Relaxed structures from a DFT study of self-trapped holes (a peroxide at charge +2) in amorphous Ga-Zn oxide (Ga:Zn = 1:1)

They can include metastable forms and reference structures, such as a clean host or a free molecule. Learned potentials proposed many of the starting structures, and made any amorphous part.

A periodic cell (Ga36O90Zn36, charge +2), relaxed in r2SCAN:
162
Lattice="12.5286 0 0 0 12.5286 0 0 0 12.5286" pbc="T T T"
O 8.806 9.967 0.01
Zn 9.174 4.559 0.067
Ga 12.004 6.251 0.053
Ga 2.667 7.104 0.112
O 2.36 2.541 0.253
O 4.368 0.49 0.439
O 7.399 1.101 0.441
Ga 11.77 3.025 0.526
O 3.352 5.376 0.534
O 9.919 2.806 0.584
O 3.809 8.542 0.655
O 5.617 3.852 1.025
O 12.495 4.743 1.045
O 0.652 9.98 1.017
O 11.328 7.625 1.145
O 11.832 10.613 1.141
Ga 6.918 6.427 1.435
Ga 7.808 9.716 1.546
Zn 9.022 1.432 1.721
Zn 6.264 2.233 1.727
O 8.448 5.349 1.743
O 7.947 7.888 1.694
O 1.62 7.061 1.839
O 12.376 1.96 1.894
Ga 0.31 8.39 1.929
Zn 11.962 12.47 1.919
Ga 4.324 4.72 2.102
Zn 9.682 7.133 2.109
Ga 4.241 9.56 2.119
O 6.022 10.084 2.082
O 10.013 12.425 2.093
Zn 1.783 2.337 2.228
Zn 4.191 0.156 2.413
Ga 1.183 5.331 2.407
O 5.437 6.314 2.52
O 3.243 11.022 2.454
O 2.566 4.184 2.713
O 6.018 0.665 2.893
O 7.921 2.559 2.975
O 8.488 10.253 3.163
O 3.086 1.451 3.301
Ga 8.553 4.278 3.338
Zn 11.239 2.639 3.519
O 0.427 12.189 3.544
O 5.133 3.78 3.611
O 10.334 4.275 3.601
O 0.625 9.032 3.612
Zn 6.559 11.201 3.63
Zn 1.809 10.968 3.696
O 4.019 8.659 3.788
Ga 9.594 11.755 3.771
Ga 5.465 7.497 3.945
O 10.3 7.501 3.884
O 0.447 5.378 4.096
Ga 7.018 1.467 4.328
Ga 3.942 2.567 4.439
Zn 2.176 8.323 4.445
O 10.576 0.945 4.546
Zn 8.791 8.699 4.472
O 0.375 2.465 4.571
O 7.644 5.227 4.639
Zn 11.109 5.838 4.64
O 6.867 8.355 4.648
O 7.971 12.379 4.61
Zn 11.529 8.914 4.662
Ga 12.423 0.712 4.911
O 10.414 10.474 4.89
Ga 5.879 4.805 4.96
Ga 1.186 4.017 5.138
O 4.795 6.299 5.187
O 5.571 11.213 5.344
O 5.322 1.675 5.364
O 2.943 3.657 5.486
O 2.403 10.356 5.502
Zn 4.3 9.84 5.574
O 7.808 2.39 5.82
Zn 9.519 1.583 6.142
O 2.238 7.396 6.083
Zn 4.581 0.066 6.247
O 11.942 7.878 6.277
O 10.491 5.379 6.442
Zn 8.602 5.823 6.36
Zn 7.416 11.69 6.415
O 8.99 7.851 6.476
O 12.497 12.339 6.537
O 5.573 4.037 6.567
Zn 6.916 8.155 6.57
Zn 10.718 11.244 6.604
O 2.772 0.387 6.711
Ga 3.893 6.921 6.68
O 0.857 4.331 6.931
Ga 1.62 11.35 6.93
Ga 6.337 2.361 6.965
O 4.772 8.516 7.001
O 10.927 2.467 7.125
Ga 0.979 8.132 7.229
O 9.244 12.389 7.171
Ga 11.566 4.169 7.296
Zn 2.88 3.983 7.377
O 6.927 6.327 7.393
O 7.155 9.958 7.439
O 6.298 0.53 7.537
Ga 10.538 7.962 7.461
O 0.665 9.903 7.675
Zn 11.927 1.124 7.981
O 3.862 5.635 8.02
O 10.365 9.841 8.007
Ga 5.748 5.026 8.155
O 3.757 2.517 8.314
Ga 2.461 1.184 8.421
Zn 5.464 9.371 8.586
Ga 8.605 9.889 8.568
O 6.38 3.196 8.749
O 1.367 7.416 8.832
O 1.827 11.915 8.808
O 4.878 11.185 8.931
O 0.875 1.979 8.978
Zn 9.443 0.275 9.075
O 11.727 4.479 9.143
O 8.927 5.264 9.055
O 11.044 7.343 9.137
Zn 12 10.561 9.088
Zn 7.751 6.803 9.207
Ga 6.423 12.206 9.181
O 11.387 12.397 9.431
Zn 8.229 3.539 9.47
Zn 2.511 6.115 9.537
O 8.042 11.382 9.626
Ga 4.919 2.282 9.767
Ga 10.52 5.716 9.777
O 8.339 8.52 9.755
Ga 3.309 11.524 9.803
O 9.131 1.919 9.892
O 6.111 5.725 9.852
Ga 0.472 3.491 9.989
Zn 0.155 8.003 10.177
O 3.42 0.877 10.287
O 1.953 4.45 10.427
O 5.693 8.721 10.398
O 6.105 0.974 10.467
Zn 12.508 0.724 10.738
O 3.494 6.978 10.945
Ga 5.288 7.016 10.87
O 12.073 9.75 10.888
O 4.62 3.597 11.027
Zn 7.515 9.758 11.082
O 2.923 10.33 11.063
O 12.22 2.566 11.362
O 7.765 3.825 11.475
Zn 8.453 1.909 11.608
O 10.556 5.618 11.639
Ga 6.089 4.427 11.815
O 0.89 7.076 11.775
Zn 4.575 9.698 11.769
Zn 1.171 10.563 11.755
O 6.103 10.896 11.847
Ga 2.997 4.001 11.887
O 1.186 12.51 12.024
Ga 2.79 0.896 12.086
Ga 6.004 0.13 12.191
O 6.232 6.253 12.293
Zn 10.656 9.838 12.253

A periodic cell (Ga36O90Zn36, charge +2), relaxed in HSE06:
162
Lattice="12.5286 0 0 0 12.5286 0 0 0 12.5286" pbc="T T T"
O 8.801 9.973 0.016
Zn 9.179 4.565 0.07
Ga 12.014 6.244 0.064
Ga 2.673 7.101 0.114
O 2.37 2.542 0.229
O 4.37 0.493 0.426
O 7.393 1.102 0.43
Ga 11.77 3.023 0.527
O 3.356 5.376 0.528
O 9.919 2.799 0.578
O 3.804 8.544 0.658
O 5.604 3.841 1.025
O 12.498 4.736 1.049
O 0.617 9.976 1.015
O 11.839 10.613 1.131
O 11.342 7.601 1.166
Ga 6.921 6.432 1.431
Ga 7.807 9.713 1.549
Zn 9.005 1.422 1.716
Zn 6.268 2.224 1.726
O 8.438 5.347 1.743
O 7.955 7.887 1.677
O 1.619 7.051 1.838
O 12.379 1.965 1.893
Ga 0.32 8.381 1.929
Zn 11.952 12.469 1.943
Ga 4.328 4.724 2.096
Zn 9.684 7.136 2.114
Ga 4.244 9.553 2.122
O 6.022 10.072 2.079
O 10.008 12.43 2.112
Zn 1.798 2.347 2.198
Zn 4.186 0.157 2.396
Ga 1.185 5.327 2.409
O 5.444 6.316 2.516
O 3.253 11.014 2.461
O 2.572 4.188 2.695
O 6.014 0.661 2.897
O 7.914 2.556 2.977
O 8.476 10.256 3.164
O 3.092 1.46 3.282
Ga 8.544 4.273 3.334
Zn 11.247 2.637 3.528
O 5.129 3.793 3.61
O 10.322 4.264 3.584
O 0.626 9.019 3.61
Zn 6.553 11.206 3.626
O 0.429 12.188 3.555
Zn 1.819 10.978 3.703
O 4.025 8.653 3.788
Ga 9.583 11.751 3.779
Ga 5.464 7.489 3.946
O 10.293 7.495 3.893
O 0.446 5.354 4.093
Ga 7.014 1.463 4.329
Ga 3.943 2.573 4.42
Zn 2.18 8.332 4.455
Zn 8.792 8.702 4.476
O 10.575 0.938 4.554
O 0.363 2.454 4.593
O 7.642 5.209 4.641
Zn 11.104 5.816 4.628
O 6.873 8.33 4.645
O 7.967 12.38 4.611
Zn 11.532 8.9 4.665
Ga 12.414 0.705 4.917
O 10.406 10.464 4.886
Ga 5.877 4.803 4.962
Ga 1.179 4.002 5.144
O 4.798 6.299 5.189
O 5.562 11.218 5.34
O 5.318 1.687 5.355
O 2.937 3.649 5.469
O 2.407 10.363 5.507
Zn 4.305 9.836 5.577
O 7.801 2.378 5.822
O 2.243 7.414 6.097
Zn 4.58 0.082 6.239
Zn 9.518 1.579 6.151
O 11.943 7.894 6.299
O 10.495 5.356 6.43
Zn 8.611 5.826 6.355
Zn 7.404 11.697 6.418
O 8.997 7.848 6.496
O 12.494 12.333 6.538
O 5.57 4.039 6.567
Zn 6.92 8.15 6.567
Zn 10.704 11.241 6.598
O 2.771 0.383 6.724
Ga 3.896 6.926 6.677
O 0.857 4.313 6.931
Ga 1.619 11.353 6.934
Ga 6.333 2.365 6.959
O 4.778 8.511 7.002
O 10.923 2.464 7.14
Ga 0.982 8.141 7.242
O 9.237 12.386 7.175
Ga 11.568 4.162 7.298
Zn 2.903 3.981 7.355
O 6.934 6.321 7.393
O 7.154 9.955 7.435
O 6.284 0.538 7.537
Ga 10.541 7.977 7.477
O 0.675 9.909 7.684
Zn 11.94 1.124 7.978
O 3.866 5.64 8.011
O 10.357 9.849 8.015
Ga 5.752 5.034 8.151
O 3.752 2.517 8.32
Ga 2.464 1.182 8.428
Zn 5.466 9.374 8.589
Ga 8.596 9.892 8.563
O 6.376 3.203 8.739
O 1.365 7.422 8.839
O 1.831 11.917 8.809
O 4.876 11.183 8.934
O 0.881 1.978 8.99
Zn 9.442 0.27 9.082
O 11.736 4.484 9.142
O 8.937 5.263 9.074
O 11.042 7.343 9.146
Zn 11.998 10.571 9.09
Zn 7.759 6.797 9.208
Ga 6.411 12.211 9.175
O 11.385 12.406 9.432
Zn 8.221 3.54 9.475
Zn 2.518 6.125 9.537
O 8.027 11.383 9.614
O 8.328 8.528 9.746
Ga 4.922 2.292 9.758
O 6.11 5.733 9.845
Ga 10.53 5.714 9.782
Ga 3.308 11.524 9.8
O 9.105 1.912 9.889
Ga 0.477 3.497 9.988
Zn 0.155 8.002 10.189
O 3.422 0.874 10.277
O 1.954 4.455 10.426
O 5.689 8.711 10.401
O 6.089 0.975 10.455
Zn 12.519 0.742 10.729
Ga 5.291 7.01 10.871
O 12.078 9.758 10.886
O 4.626 3.6 11.023
O 3.502 6.975 10.952
Zn 7.516 9.772 11.08
O 2.926 10.342 11.065
O 12.221 2.58 11.362
O 7.763 3.835 11.483
Zn 8.475 1.933 11.621
O 10.571 5.617 11.643
Ga 6.087 4.42 11.829
O 0.892 7.077 11.789
Zn 4.573 9.693 11.761
Zn 1.176 10.572 11.764
O 6.097 10.903 11.843
Ga 3.003 4.007 11.877
O 1.197 12.519 12.008
Ga 2.798 0.899 12.07
Ga 6.002 0.133 12.175
Zn 10.652 9.866 12.243
O 6.228 6.243 12.294

A periodic cell (Ga36O90Zn36, charge +1, net moment 1 μB), relaxed in r2SCAN:
162
Lattice="12.5286 0 0 0 12.5286 0 0 0 12.5286" pbc="T T T"
O 8.871 9.996 0.037
Zn 9.141 4.556 0.086
Ga 11.959 6.25 0.057
Ga 2.594 7.282 0.14
O 2.338 2.574 0.245
O 4.373 0.525 0.46
O 7.401 1.119 0.464
Ga 11.748 3.001 0.542
O 3.297 5.459 0.534
O 1.694 8.993 0.53
O 9.893 2.788 0.585
O 4.18 8.412 0.68
O 5.581 3.86 1.03
O 12.162 10.487 1.024
O 12.407 4.739 1.091
O 11.358 7.718 1.069
Ga 6.913 6.449 1.435
Ga 7.842 9.748 1.563
Zn 9.026 1.398 1.737
O 7.956 7.908 1.657
Ga 0.313 8.736 1.728
Zn 6.244 2.253 1.752
O 8.433 5.355 1.755
O 12.351 1.907 1.887
Zn 11.988 12.303 1.885
Ga 4.279 4.74 2.083
O 1.624 7.03 2.1
Zn 9.719 7.217 2.06
Ga 4.288 9.566 2.099
O 6.069 10.15 2.117
O 10.041 12.389 2.097
Zn 1.752 2.304 2.239
Zn 4.171 0.133 2.434
Ga 1.131 5.287 2.423
O 3.228 10.996 2.424
O 5.457 6.284 2.542
O 2.537 4.146 2.696
O 5.991 0.684 2.91
O 7.921 2.55 2.986
O 8.558 10.208 3.191
O 3.071 1.439 3.313
Ga 8.545 4.281 3.342
Zn 11.222 2.607 3.499
O 0.67 9.119 3.503
O 0.465 12.161 3.518
O 5.098 3.783 3.61
O 10.322 4.247 3.632
O 3.983 8.636 3.747
Zn 6.54 11.193 3.685
Zn 1.819 10.864 3.755
Ga 9.608 11.738 3.794
Ga 5.444 7.504 3.933
O 10.316 7.495 3.856
Zn 2.089 7.793 3.956
O 0.433 5.342 4.144
Ga 7 1.461 4.341
Ga 3.918 2.569 4.444
O 10.559 0.93 4.543
Zn 8.802 8.658 4.494
O 0.361 2.433 4.553
Zn 11.095 5.834 4.64
O 6.86 8.343 4.636
Zn 11.585 8.924 4.571
O 7.952 12.354 4.609
O 7.634 5.213 4.656
Ga 12.415 0.672 4.872
Ga 5.856 4.812 4.947
O 10.5 10.499 4.893
Ga 1.148 3.968 5.172
O 4.769 6.303 5.173
O 5.294 1.673 5.381
O 5.524 11.18 5.37
O 2.917 3.655 5.5
Zn 4.197 9.793 5.525
O 2.421 10.515 5.57
O 7.785 2.364 5.837
O 2.226 7.498 5.883
Zn 9.508 1.566 6.147
Zn 4.526 0.045 6.231
O 11.94 7.909 6.221
Zn 8.578 5.84 6.377
Zn 7.39 11.691 6.439
O 10.474 5.411 6.459
O 8.986 7.869 6.462
O 12.483 12.394 6.542
O 5.566 4.054 6.566
Ga 3.811 6.954 6.624
Zn 6.873 8.168 6.562
Zn 10.75 11.22 6.634
O 2.759 0.48 6.765
Ga 6.303 2.366 6.977
O 0.821 4.299 6.961
O 4.734 8.517 6.991
Ga 1.606 11.43 6.961
Ga 1.01 8.226 7.102
O 10.876 2.489 7.15
O 9.244 12.37 7.169
Ga 11.525 4.187 7.326
Zn 2.856 4.014 7.394
O 6.913 6.352 7.399
Ga 10.556 7.968 7.434
O 7.135 9.95 7.454
O 6.283 0.53 7.556
O 0.616 9.963 7.629
Zn 11.904 1.149 7.983
O 3.812 5.683 7.983
O 10.357 9.833 8.027
Ga 5.7 5.07 8.144
O 3.748 2.572 8.344
Ga 2.454 1.236 8.465
Zn 5.42 9.373 8.581
Ga 8.594 9.875 8.574
O 1.409 7.498 8.72
O 6.358 3.224 8.755
O 1.81 11.94 8.844
O 0.844 1.984 9.011
O 4.851 11.191 8.974
Zn 9.436 0.268 9.076
O 8.893 5.286 9.075
O 11.063 7.334 9.108
Zn 12.026 10.547 9.139
O 11.684 4.483 9.176
Zn 7.696 6.817 9.24
Ga 6.402 12.213 9.202
O 11.381 12.399 9.434
Zn 8.208 3.55 9.472
Zn 2.458 6.176 9.56
O 8.028 11.383 9.626
Ga 4.91 2.323 9.788
Ga 10.487 5.748 9.798
O 6.033 5.775 9.847
O 8.34 8.521 9.781
Ga 3.284 11.562 9.843
O 9.093 1.914 9.888
Ga 0.454 3.514 10.007
Zn 0.198 7.988 10.153
O 3.396 0.928 10.302
O 1.982 4.433 10.361
O 5.684 8.744 10.396
O 6.081 0.99 10.483
Zn 12.527 0.714 10.731
Ga 5.231 7.058 10.922
O 12.153 9.728 10.903
O 4.595 3.629 11.05
O 3.433 7.081 10.958
Zn 7.561 9.782 11.109
O 2.953 10.519 11.237
O 12.22 2.562 11.377
O 7.737 3.825 11.478
Zn 8.455 1.922 11.62
O 0.855 6.821 11.646
O 10.484 5.637 11.66
Ga 6.068 4.441 11.829
Zn 4.606 9.735 11.785
Ga 2.96 4.069 11.895
O 6.155 10.919 11.879
Ga 2.798 0.927 12.105
Zn 1.188 10.564 12.11
O 1.177 12.516 12.076
Ga 6.008 0.15 12.213
O 6.243 6.258 12.285
Zn 10.745 9.822 12.32

A periodic cell (Ga36O90Zn36, charge +1, net moment 1 μB), relaxed in HSE06:
162
Lattice="12.5286 0 0 0 12.5286 0 0 0 12.5286" pbc="T T T"
Zn 9.145 4.551 0.09
Ga 11.94 6.235 0.077
Ga 2.523 7.169 0.095
O 8.879 9.98 0.052
O 2.365 2.562 0.227
O 4.374 0.519 0.445
O 1.782 8.925 0.449
O 7.393 1.118 0.453
O 3.291 5.438 0.518
O 9.891 2.776 0.578
Ga 11.747 2.991 0.55
O 3.983 8.531 0.708
O 5.565 3.857 1.033
O 12.392 4.734 1.103
O 11.393 7.709 1.082
O 12.181 10.408 1.055
Ga 6.925 6.44 1.431
O 7.969 7.897 1.644
Ga 7.838 9.737 1.562
Zn 9.019 1.378 1.728
Zn 6.257 2.248 1.743
Ga 0.372 8.745 1.719
O 8.415 5.335 1.752
O 12.359 1.932 1.904
Zn 11.995 12.217 1.904
Ga 4.276 4.75 2.082
O 1.597 7.01 2.099
Zn 9.74 7.257 2.066
O 6.057 10.104 2.125
O 10.048 12.389 2.113
Zn 1.767 2.32 2.195
Ga 4.272 9.616 2.172
Zn 4.163 0.172 2.42
Ga 1.109 5.278 2.44
O 5.444 6.32 2.511
O 3.225 11.032 2.486
O 2.537 4.165 2.682
O 5.995 0.677 2.911
O 7.915 2.543 2.983
O 8.522 10.228 3.187
O 3.071 1.472 3.301
Ga 8.54 4.269 3.335
Zn 11.237 2.6 3.504
O 0.706 9.109 3.505
O 5.095 3.812 3.608
O 10.311 4.232 3.621
O 0.45 12.152 3.55
Zn 6.548 11.198 3.678
O 3.991 8.629 3.766
Zn 1.812 10.876 3.804
Ga 9.6 11.742 3.797
Ga 5.46 7.506 3.93
O 10.32 7.501 3.864
Zn 2.097 7.775 3.964
O 0.424 5.318 4.156
Ga 6.999 1.46 4.338
Ga 3.917 2.594 4.43
Zn 8.822 8.689 4.511
O 10.551 0.917 4.559
O 0.336 2.424 4.607
O 7.636 5.202 4.649
Zn 11.082 5.813 4.629
O 6.88 8.324 4.634
Zn 11.607 8.919 4.561
O 7.951 12.362 4.613
Ga 12.399 0.667 4.89
O 10.464 10.468 4.886
Ga 5.864 4.815 4.951
Ga 1.137 3.954 5.189
O 4.787 6.311 5.17
O 5.29 1.691 5.365
O 5.514 11.189 5.359
O 2.911 3.671 5.484
Zn 4.202 9.794 5.552
O 2.429 10.517 5.608
O 7.78 2.363 5.831
O 2.238 7.5 5.897
Zn 4.513 0.067 6.207
Zn 9.505 1.565 6.16
O 11.953 7.938 6.235
Zn 8.59 5.843 6.364
Zn 7.378 11.7 6.435
O 10.482 5.394 6.452
O 8.998 7.865 6.478
O 5.565 4.056 6.562
Ga 3.827 6.957 6.618
Zn 6.881 8.162 6.557
Zn 10.728 11.218 6.619
O 12.47 12.377 6.552
O 2.749 0.493 6.763
Ga 6.302 2.371 6.965
O 0.822 4.285 6.972
O 4.748 8.51 7.002
Ga 1.604 11.437 6.982
Ga 1.023 8.236 7.113
O 10.867 2.487 7.177
O 9.237 12.367 7.176
Ga 11.527 4.179 7.331
Zn 2.876 4.014 7.375
O 6.923 6.343 7.394
Ga 10.567 7.979 7.436
O 7.141 9.949 7.442
O 6.281 0.545 7.544
O 0.64 9.961 7.666
Zn 11.915 1.147 7.989
O 3.829 5.685 7.971
O 10.353 9.837 8.027
Ga 5.713 5.069 8.138
O 3.749 2.578 8.34
Ga 2.453 1.25 8.461
Zn 5.435 9.385 8.587
Ga 8.591 9.879 8.564
O 6.353 3.226 8.743
O 1.407 7.48 8.719
O 1.83 11.958 8.84
O 0.847 1.993 9.017
O 4.875 11.203 8.956
Zn 9.445 0.262 9.086
O 8.9 5.276 9.086
O 11.049 7.33 9.107
Zn 12.01 10.556 9.143
O 11.694 4.495 9.175
Zn 7.714 6.81 9.229
Ga 6.413 12.23 9.184
O 11.384 12.408 9.447
Zn 8.195 3.545 9.478
Zn 2.479 6.167 9.536
O 8.022 11.382 9.615
Ga 4.907 2.324 9.782
Ga 10.489 5.741 9.8
O 6.045 5.781 9.835
O 8.314 8.532 9.766
Ga 3.314 11.588 9.82
O 9.062 1.903 9.887
Ga 0.458 3.523 10.006
Zn 0.186 7.968 10.136
O 3.405 0.949 10.289
O 1.987 4.434 10.361
O 5.664 8.74 10.408
O 6.07 0.983 10.473
Zn 12.527 0.741 10.746
Ga 5.232 7.047 10.893
O 12.149 9.703 10.892
O 4.61 3.638 11.038
O 3.438 7.059 10.96
Zn 7.587 9.804 11.112
O 2.995 10.595 11.231
O 12.211 2.596 11.378
O 7.729 3.837 11.487
Zn 8.472 1.943 11.634
O 0.826 6.797 11.646
O 10.476 5.644 11.661
Ga 6.064 4.443 11.845
Zn 4.599 9.766 11.76
Ga 2.973 4.043 11.877
O 6.177 10.91 11.914
Zn 1.156 10.563 11.994
O 1.166 0.018 12.081
Ga 2.789 0.898 12.09
Ga 6.006 0.146 12.2
O 6.208 6.266 12.294
Zn 10.764 9.797 12.373

A periodic cell (Ga36O90Zn36, charge +1, net moment 1 μB), relaxed in HSE06:
162
Lattice="12.5286 0 0 0 12.5286 0 0 0 12.5286" pbc="T T T"
Zn 9.084 4.529 0.129
O 8.846 10.058 0.072
O 2.361 2.537 0.276
O 1.515 8.636 0.312
O 4.475 0.556 0.498
O 7.457 1.092 0.471
Ga 11.782 3.001 0.547
Ga 2.849 7.317 0.461
O 9.924 2.786 0.59
O 3.352 5.393 0.596
O 4.293 8.516 0.767
O 12.482 4.746 1.045
O 12.162 10.485 0.982
O 5.603 3.825 1.084
O 11.404 7.612 1.112
Ga 6.885 6.48 1.43
O 7.958 7.921 1.647
Ga 0.281 8.781 1.64
Ga 7.886 9.762 1.623
Zn 9.06 1.407 1.76
Zn 6.297 2.216 1.752
O 8.393 5.373 1.776
O 12.351 1.903 1.887
Zn 9.722 7.172 2.032
Zn 11.944 12.22 1.952
Ga 4.292 4.679 2.137
O 6.139 10.271 2.112
O 10.014 12.365 2.114
O 1.902 6.936 2.204
Ga 4.387 9.66 2.179
Zn 1.726 2.253 2.348
Ga 1.189 5.265 2.425
O 3.254 11.033 2.424
Zn 4.2 0.172 2.476
O 5.445 6.279 2.548
O 2.542 4.076 2.73
O 6.022 0.7 2.959
O 7.947 2.56 3.005
O 8.6 10.181 3.256
O 3.098 1.429 3.39
Ga 8.533 4.3 3.355
O 0.689 9.101 3.412
Zn 11.246 2.654 3.505
O 0.523 12.208 3.501
O 10.314 4.278 3.608
O 5.098 3.787 3.663
Zn 1.831 10.866 3.744
Zn 6.575 11.247 3.724
O 10.319 7.501 3.827
O 4.023 8.692 3.768
Ga 9.621 11.742 3.817
Ga 5.41 7.484 3.942
Zn 2.116 7.81 3.97
O 0.441 5.331 4.124
Ga 7.024 1.488 4.369
O 10.584 0.98 4.519
O 0.401 2.453 4.528
Ga 3.92 2.584 4.509
Zn 8.758 8.563 4.451
Zn 11.589 8.941 4.503
Zn 11.107 5.846 4.618
O 6.829 8.324 4.615
O 7.989 12.378 4.633
O 7.628 5.219 4.671
Ga 12.425 0.695 4.846
O 10.667 10.604 4.843
Ga 5.852 4.836 4.974
Ga 1.161 3.987 5.188
O 4.741 6.309 5.188
O 5.321 1.697 5.417
O 5.547 11.198 5.388
Zn 4.206 9.82 5.539
O 2.912 3.657 5.563
O 2.435 10.564 5.564
O 7.806 2.377 5.855
O 2.234 7.563 5.898
Zn 9.535 1.583 6.133
O 11.949 7.963 6.184
Zn 4.576 0.069 6.263
Zn 8.559 5.844 6.391
O 8.955 7.882 6.395
O 10.474 5.468 6.452
Zn 6.855 8.189 6.548
Zn 7.418 11.71 6.467
O 12.521 12.47 6.527
O 5.614 4.073 6.585
Zn 10.776 11.23 6.618
Ga 3.799 6.984 6.653
O 2.807 0.493 6.803
Ga 1.62 11.489 6.944
Ga 6.332 2.388 6.996
O 0.799 4.34 6.962
O 4.742 8.541 6.983
O 10.879 2.549 7.123
Ga 1.002 8.294 7.09
O 9.282 12.39 7.157
Ga 11.51 4.244 7.335
Ga 10.524 7.95 7.336
O 6.92 6.387 7.424
Zn 2.84 4.113 7.456
O 7.139 9.961 7.465
O 6.307 0.544 7.579
O 0.589 10.045 7.571
Zn 11.922 1.22 7.936
O 3.845 5.724 7.977
O 10.33 9.824 7.986
Ga 5.678 5.118 8.139
O 3.746 2.627 8.371
Ga 2.478 1.288 8.461
Zn 5.417 9.378 8.583
Ga 8.591 9.871 8.583
O 1.367 7.642 8.735
O 6.362 3.232 8.762
O 1.819 11.978 8.863
O 0.86 2.014 9.018
O 10.899 7.319 9.017
O 4.855 11.201 8.985
Zn 9.443 0.296 9.061
O 8.892 5.279 9.103
Zn 11.992 10.618 9.058
O 11.658 4.465 9.193
Ga 6.412 12.219 9.22
Zn 7.7 6.8 9.282
O 11.398 12.456 9.386
Zn 8.191 3.559 9.506
O 8.05 11.4 9.615
Ga 4.944 2.362 9.781
Ga 10.489 5.74 9.848
O 8.254 8.554 9.807
Ga 3.306 11.615 9.831
O 9.099 1.926 9.893
O 6.014 5.774 9.854
Zn 2.047 6.332 9.935
Ga 0.451 3.546 10.034
Zn 12.449 8.069 10.018
O 3.443 0.955 10.298
O 2.006 4.399 10.398
O 5.534 8.707 10.382
O 6.094 1 10.485
Zn 0.097 0.745 10.613
O 12.043 9.815 10.832
Ga 5.14 7.007 10.896
O 4.607 3.596 11.103
O 0.366 6.544 11.105
Zn 7.569 9.821 11.13
O 3.355 7.068 11.157
O 2.949 10.71 11.339
O 12.276 2.521 11.394
O 7.702 3.792 11.512
Zn 8.515 1.932 11.641
O 10.339 5.631 11.703
Zn 4.597 9.737 11.792
O 6.127 10.938 11.794
Ga 2.972 4.045 11.928
Ga 6.054 4.424 11.894
Zn 1.128 10.337 11.975
O 1.337 12.484 11.975
Ga 2.958 0.975 12.109
Ga 6.073 0.153 12.202
O 6.187 6.251 12.294
Zn 10.701 9.979 12.309
Ga 11.898 6.212 12.527
